Calculated properties

DFT-r2SCAN run on NiAl (Pm-3m), N off-centre on a vacant Ni site, CsCl type structure, 108-site supercell (remark: not checked against measurements) finished: site preference energy (by which it's more stable than N off-centre on a vacant Al site, with the chemical potentials of the host's elements equally far below the pure elements') = 2.28 eV, site preference energy (by which it's more stable than interstitial N, with the chemical potentials of the host's elements equally far below the pure elements') = 0.62 eV
DFT-r2SCAN run on Ru (P6_3/mmc, no. 194), O interstitial, 96-site supercell (remark: not checked against measurements) finished: stabilization energy relative to O sitting off-center in the Ru vacancy (positive if more stable, any replaced atom going to the bulk) = 0.26 eV